DFT results

formula, system, method, remark, result
normal-density SiO₂ continuous random network generated by bond switching, one Kr atom, transition-state theory on PBE0-D3(BJ) on r2SCAN+rVV10 geometries, "the same calculation in r2SCAN+rVV10 missed its lab check on average over such films; the glass is a bond-switching model; uncertain by an order of magnitude or more; this model of silica is too open, and so too permeable", "base-10 logarithm of the dilute-gas permeability P in mol/(m s Pa) at 25 °C, median across 5 cells -41.0; base-10 logarithm of the dilute-gas permeability P in mol/(m s Pa) at 200 °C, median across 5 cells -31.2; base-10 logarithm of the dilute-gas permeability P in mol/(m s Pa) at 400 °C, median across 5 cells -26.2; base-10 logarithm of the dilute-gas permeability P in mol/(m s Pa) at 900 °C, median across 5 cells -21.2"
low-k organosilicate glass (SiCOH) with a 2:3 CH3:Si ratio (Si₂₇C₁₈O₄₅H₅₄ supercell), one HF molecule, transition-state theory on rev-vdW-DF2 on r2SCAN+rVV10 geometries, "not checked against measurements; the glass is a bond-switching model; may hold only below about 10^3 Pa; uncertain by an order of magnitude or more; a real film may be far more permeable; in some cells what the saddle joins is unconfirmed, or a lower path may be missing, or the top is approximate, as no saddle converged, or the gas only turns or shifts at the saddle, or one of the path's saddles is unconfirmed, so the barrier may be too low", "base-10 logarithm of the dilute-gas permeability P in mol/(m s Pa) at 25 °C, median across 5 cells -11.5"